Calculated properties

A neutral V_P center in B4PN3 (space group P-43m) (64-atom cell, chemical potentials of the pure elements) was studied in r2SCAN (remark: doubtful: it includes the strain energy of another functional's geometry), where its formation energy equals 3.96 eV.

A neutral H_i center in graphite (carbon) (space group P63/mmc) (36-atom cell, chemical potentials of the pure elements) was studied in optB88-vdW (remark: doubtful: it includes the strain energy of another functional's geometry), where its formation energy equals 1.48 eV.

Within AM05, a neutral V_B center (site 2 of 2) in LiB4Ge (space group Pmmm) (24-atom cell, chemical potentials of the pure elements) (remark: doubtful: it includes the strain energy of another functional's geometry) is found to have a formation energy of 0.97 eV.

A neutral Li_i center in BiFe2AlO6 (bismuth iron aluminum oxide) (space group R3) (40-atom cell, chemical potentials of the pure elements) was studied in AM05 (remark: doubtful: it includes the strain energy of another functional's geometry), where its formation energy equals -1.93 eV.

A neutral N_i center in ordered Hf1.75Ti0.25CN (space group Pmm2) (32-atom cell, chemical potentials of the pure elements) was studied in MACE-MPA-0 (machine-learned potential), where its formation energy equals 2.26 eV.

Within PBEsol, a neutral Cd vacancy in Cd4Se3S (space group P-43m) (32-atom cell, from the pure elements) is found to have a formation energy of 3.42 eV.

Within r2SCAN, a neutral H_i center in B2 ruthenium aluminide (Ru-rich case, periodic cell with 32 atoms) is found to have a formation energy of 0.37 eV.

A neutral Ru_Ni center in intermetallic Ru3Ni (space group P-6m2) (in-plane strain: +1% biaxial, plane: (0001), cell size: 36 atoms, μ_Ru at the Ru-rich limit) was studied in r2SCAN (remark: doubtful: it includes the strain energy of another functional's geometry), where its formation energy equals 0.06 eV.

A neutral V_O center (site 2 of 4) in YScSi2O7 (space group C2) (33-atom cell, chemical potentials of the pure elements) was studied in PBEsol, where its formation energy equals 6.04 eV.

A neutral V_N center (next to 3 Ge and 1 Si) in ZrGe3Si2N8 (space group R-3m) (28-atom cell, chemical potentials of the pure elements) was studied in PBEsol, where its formation energy equals 2.95 eV.

Within r2SCAN, a neutral V_Na center in NaTiO2 (sodium titanium oxide) (space group R3m) (28-atom cell, chemical potentials of the pure elements) is found to have a formation energy of -0.01 eV.

A neutral Ba-on-Sr antisite (next to 4 Ba and 4 Sr) in BaSr3 (space group Fm-3m) (32-atom cell, Ba-rich) was studied in r²SCAN+SOC (remark: doubtful: it includes the strain energy of another functional's geometry), where its formation energy equals -0.01 eV.

Within revPBE, a neutral V_O center (next to 2 Li, 1 Ni and 1 W) in Li2NiW2O8 (lithium nickel tungsten oxide) (space group P-1) (26-atom cell, chemical potentials of the pure elements) (remark: doubtful: it includes the strain energy of another functional's geometry) is found to have a formation energy of 4.53 eV.

Within MACE-MPA-0 (machine-learned potential), a neutral O_i center in MgCd3Zn2O6 (magnesium cadmium zinc oxide) (space group P3m1) (36-atom cell, chemical potentials of the pure elements) is found to have a formation energy of 0.85 eV.

A neutral V_Sb center (next to 2 Ga and 2 In) in ordered In0.25Ga0.75Sb0.75As0.25 (space group Amm2) (32-atom cell, chemical potentials of the pure elements) was studied in r²SCAN+D3(BJ)-ATM, where its formation energy equals 1.60 eV.

A neutral V_Ca center in ordered Sr0.5Ca0.5CO3 (space group Pmc21) (40-atom cell, chemical potentials of the pure elements) was studied in WC, where its formation energy equals 9.78 eV.

Within PET-MAD-S 1.6 (machine-learned potential), a neutral V_Si center (next to 3 Hf and 3 Ti) in ordered Hf0.5Ti0.5NbSi2 (space group R3m) (32-atom cell, chemical potentials of the pure elements) is found to have a formation energy of 1.77 eV.

Within MACE-MPA-0 (machine-learned potential), a neutral V_Ni center in intermetallic Ni4Mn3Al (space group Im-3m) (32-atom cell, chemical potentials of the pure elements) is found to have a formation energy of 1.42 eV.

A neutral V_Mo center in ordered W0.5Mo0.5STe (space group P3m1) (24-atom cell, chemical potentials of the pure elements) was studied in LDA (remark: doubtful: it includes the strain energy of another functional's geometry), where its formation energy equals 4.11 eV.

A neutral S_Te center in ordered PtS1.5Te0.5 (space group P3m1) (24-atom cell, chemical potentials of the pure elements) was studied in SevenNet-0 (machine-learned potential) (remark: doubtful: it includes the strain energy of another functional's geometry), where its formation energy equals -0.52 eV.

A neutral Cu-on-Al antisite in PtCuAl4 (space group I422) (24-atom cell, from the pure elements) was studied in BLYP (remark: doubtful: it includes the strain energy of another functional's geometry), where its formation energy equals 0.52 eV.

Within MACE-MPA-0 (machine-learned potential), a neutral B-on-S antisite (site 1 of 4) in BaB2S4 (space group Cc) (28-atom cell, from the pure elements) is found to have a formation energy of 2.71 eV.

Within PBE, a neutral V_S center (site 1 of 2) in ordered PbS0.8Se0.2 (space group C2/m) (30-atom cell, chemical potentials of the pure elements) is found to have a formation energy of 2.14 eV.

Within PBEsol, a neutral Sb_Na center in NaSbSeTe (space group R3m) (28-atom cell, chemical potentials of the pure elements) is found to have a formation energy of 2.26 eV.